DFT results

Crystal	Space group	System	Theory	Remark	Result	measured
CdO	Fm-3m	-	LDA (VWN)	-	density of electronic states g(E) within roughly 0.4 eV on either side of the Fermi level 0.289 states/eV per atom	-
Co4 Pd1 Pt3	I4/mmm	-	DFT-r2SCAN	-	atomic volume 13.3 Å³/atom	-
C2 Ge1 Nb4 Sb1	P-6m2	-	optB88-vdW	-	density of electronic states g(E) within roughly 0.2 eV on either side of the Fermi level 0.552 states/eV per atom	-
double perovskite Ba2YSbO6	-	-	DFT-PBEsol	-	theoretical minimum direct band gap 3.960 eV	-
In3Au4Zn	P4/mmm	on the lattice of Mg3Au4Zn	DFT-HSE06	-	density of electronic states g(E) within roughly 0.2 eV on either side of the Fermi level 0.272 states/eV per atom	-
Cs1 I6 Pb2 Rb1	Pmn21	-	DFT-PBEsol	-	reciprocal of the direction-averaged inverse hole effective mass 0.758 m0; Voigt–Reuss–Hill shear modulus 6.34 GPa; E_VRH 16.44 GPa; Poisson's ratio (Hill) 0.296; aggregate compressional wave velocity V_P 2.012 km/s	-
ordered W0.5Mo0.5Si2	P4/mmm	-	r²SCAN+SOC	-	ΔE_f -0.38 eV/atom	-
Ti2HgCl4	C2/m	at 1 GPa	rVV10	-	lowest zone-center optical phonon frequency (negative if imaginary) 13.89 cm-1	-
Ba1 N2 O4 Sr1 Ta2	I4mm	-	DFT-PBEsol	doubtful	average high-frequency dielectric constant 6.176; static refractive index n(0) averaged over directions 2.485	-
F6 Mg1 Ti1	C2/m	-	r²SCAN+D3(BJ)-ATM	-	low-frequency dielectric constant 6.2	-
Br1 I1 Sn1	C2/m	-	DFT-HSE06	-	theoretical bandgap 2.56 eV	-
Cr2 V3 W7	Immm	-	DFT-r2SCAN	-	atomic volume 14.4 Å³/atom	-
Ag2 Al1 Zn3	R-3m	-	DFT-r2SCAN	-	density of electronic states g(E) within roughly 0.2 eV on either side of the Fermi level 0.262 states/eV per atom; orientationally averaged unscreened plasma frequency 6.270 eV; basal-plane Drude plasma energy ħω_p 5.891 eV; c-axis unscreened plasma energy 6.966 eV; ⟨ρλ⟩ (orientational average) 12.85 10⁻¹⁶ Ω m²; (ρλ)_ab 14.75 10⁻¹⁶ Ω m²	-
TaWS2Te2	P3m1	-	r²SCAN+rVV10	-	atomic volume 22.6 Å³/atom	-
Fe1 Ni1 Pt2	P4/mmm	-	DFT-r2SCAN	-	a 3.856 Å; c 3.638 Å; crystal density 15.49 g cm⁻³; mean nearest-neighbour (NN) spacing 2.651 Å	a = 3.871, c = 3.635 Å (ferronickelplatinum), density 15.39 g/cm³ (ferronickelplatinum, calculated from X-ray cell)
Al7 As1 N2 P4	R3m	-	DFT-PBEsol	without LO-TO splitting	highest-frequency Γ mode without LO–TO splitting 708 cm-1	-